At the r²SCAN+rVV10 level, TcHg4Cu8Si3Te8Se8 (C2, monoclinic) shows a net magnetic moment of 0.00 μB per atom. At the RPBE level, Ir3Th(0001) (R-3m, rhombohedral) shows an adsorption energy of O by RPBE of -1.14 eV, an adsorption energy of N by RPBE of -0.54 eV and an adsorption energy of N less that of O by RPBE of 0.591 eV. At the r2SCAN meta-GGA level, Ca2PtIrO6 (P21/c) shows a bulk modulus of 184 GPa. At the r²SCAN+rVV10 level, WBaO3 (Pm-3m, cubic) shows a formation energy of -2.65 eV per atom. At the DD-r²SCANH with spin-orbit coupling level, AlSiSe3 (P-31m, trigonal) shows a theoretical band gap of 2.88 eV. At the HSE06 hybrid DFT level, cubic thallium(III) oxide shows a theoretical least direct gap of 0.26 eV. Measurements on Tl2O3 (Ia-3) find an optical gap of 1.6 eV. At the r2SCAN meta-GGA level, breithauptite (nickel antimonide) (remark: with most of the surface rearranged) shows a mean surface energy of the equilibrium shape of 0.906 J/m², a share of the equilibrium shape on its main form of face of 43 %, a flatness of the equilibrium shape of 1, an elongation of the equilibrium shape of 1.12, a sphericity of the equilibrium shape of 0.95 and a formation energy of a 5 nm particle of -0.133 eV per atom. According to r2SCAN meta-GGA, W2Sr3O9 (C2/c, monoclinic) has a shear modulus of 63 GPa and a Young's modulus of 158 GPa. At the r2SCAN meta-GGA level, AlBa3P3 (Cmce, orthorhombic) shows a formation energy of -1.24 eV per atom. At the r2SCAN meta-GGA level, scheelite-type strontium molybdate(001) shows an adsorption energy of whole H2 in r2SCAN of -0.10 eV. According to r2SCAN meta-GGA, zinc blende Ge0.5Si0.5(110) (F-43m, cubic) (remark: on (110), nearest to Si) has an energy of CH4's fragments side by side in r2SCAN of -0.23 eV. According to the study of a defect (r²SCAN, against HSE06's band edges), an Ag-site vacancy in silver metagermanate (P212121, orthorhombic) has a defect's formation energy in mid-gap, under the growth that favours it of 1.06 eV. According to RPBE, Zn9Pt2La(110) (I41/amd, tetragonal) has an adsorption energy of OH by RPBE of -1.15 eV, an adsorption energy of Cl by RPBE of -1.78 eV and an adsorption energy of Cl less that of OH by RPBE of -0.628 eV. At the r2SCAN meta-GGA level, ZnMn2N(010) (Cmcm, orthorhombic) shows an adsorption energy of whole H2O in r2SCAN of -0.38 eV. According to r2SCAN meta-GGA, NdZn (Pm-3m) has a density of 7.05 g/cm³, an energy above competing phases of -16 meV/atom and a states at Fermi level of 1.04 per eV per atom. According to GGA-PBEsol, Ru5Zr2Si3 (R-3m, rhombohedral) has a formation energy of -0.74 eV per atom. According to the study of a defect in HSE06 (with r²SCAN's lattice and size correction), Mo on Si's site in Cd2SnSiP4 (I-4) has a defect's donor level by HSE06, below the conduction-band bottom of 1.40 eV, a defect's acceptor level by HSE06, above the valence-band top of 1.57 eV and a defect's deepest level by HSE06, from the nearer band edge of 0.57 eV. At the r²SCAN for the defects, against the other code's G0W0 band edges level, β′-molybdenum trioxide shows a n-type doping limit below G0W0's conduction-band bottom of -0.10 eV. According to the study of doping limits (r²SCAN+rVV10, against HSE06's band edges), Ba2SiSe4 (P21/m) has a n-type doping limit below the conduction-band bottom of 0.88 eV. At the r2SCAN meta-GGA level, wolframite-type MgWO4 (P2/c) shows an energy of a vacancy of O in a face of 5.45 eV. At the r2SCAN meta-GGA level, ReGe53 (F-43m) shows a bulk modulus of 72 GPa. At the r²SCAN+rVV10 level, Y4ZnTe3 (Cmmm) shows an elongation of the equilibrium shape of 1.03, a flatness of the equilibrium shape of 1.04, a share of the equilibrium shape on its main form of face of 66 %, a mean surface energy of the equilibrium shape of 0.74 J/m², a formation energy of a 5 nm particle of -1.094 eV per atom and a sphericity of the equilibrium shape of 0.83. At the r²SCAN's bands with HSE06's correction to the gap (with spin-orbit coupling) level, InZn2AgTe4 (I-4, tetragonal) (temperature: 300, carriers: electrons, doping: 19) shows a theoretical band gap with spin-orbit coupling of 1.06 eV. At the r2SCAN meta-GGA level, Sc11Ga20TcO48 (P1) shows a density of 5.35 g/cm³ and a cohesive energy of 5.65 eV/atom. At the r²SCAN+U level, Pt3NiO6 (Cmmm, orthorhombic) shows a shear modulus of 75 GPa and a Young's modulus of 202 GPa. At the r2SCAN meta-GGA level, the (100) surface of RaPtSi3 (I4mm) shows a surface energy of 0.77 J/m². According to G0W0 with spin-orbit coupling, InBiTeO6 (P-31c, trigonal) has a theoretical band gap of 3.51 eV. According to r²SCAN+rVV10, GeAs4Se8 (F-43m, cubic) has a shear modulus of 6 GPa and a Young's modulus of 18 GPa. At the HSE06 hybrid DFT level, rutile tin dioxide (P42/mnm, tetragonal) shows a theoretical least direct gap of 2.84 eV and a theoretical band gap with spin-orbit coupling of 2.84 eV. When it is measured, the band gap is 3.6 eV (bulk). According to HSE06+D3, SnGa2HgAs4 (I-42m, tetragonal) has a theoretical least direct gap of 0.41 eV, a theoretical band gap with spin-orbit coupling of 0.27 eV, a density of 6.43 g/cm³ and an energy above competing phases of 35 meV/atom. At the r²SCAN+rVV10 level, P4O3S6(111) (P21/m, monoclinic) shows a surface energy of 0.14 J/m². According to derived from a search for surface states (r²SCAN+rVV10), ordered CdTe0.75S0.25 (P-43m, cubic) has a share of the crystal's semilocal gap that the face keeps of 98 %.